Simulation summary

When BaAu4Sb2 in R-3m is calculated with r2SCAN, the formation enthalpy is -0.40 eV per atom.